formula, space group, case, theory, result
ordered In₀.₅Al₀.₅N, "P3m1, no. 156", on the lattice of ScAlN2, DFT (PBE), shear modulus (Hill average) 66.68 GPa; Young's modulus (Hill average) 179.1 GPa; elastic constant C11 280.2 GPa; elastic constant C12 136.8 GPa; elastic constant C13 142.2 GPa
magnesium zinc oxide MgZn₅O₆, "C222, no. 21", -3% uniaxial strain along [001], r2SCAN+rVV10, calculated smallest direct gap 1.453 eV